Simulation summary

Q: What does r2SCAN meta-GGA give for Cu6TaVTe8 (space group P-4m2) (+3% biaxial strain in the (110) plane)?
A: The average volume per atom is 27 Å3/atom.

Task: estimate the r2SCAN meta-GGA result for hexagonal Co₂Al (space group P6₃/mmc).
Answer: average volume per atom 12 Å3/atom